Au4Bi4SiSn (#6), +0.75% biaxial strain parallel to (001) by HSE06 → calculated band gap Eg 0.0 eV
AlCaCu (#187) by SCAN → calculated band gap Eg 0.0 eV
CuIn2Sn (#6) by PBEsol → calculated band gap Eg 0.0 eV
CaO4Sr3 (#65) by B3LYP → calculated band gap Eg 5.2 eV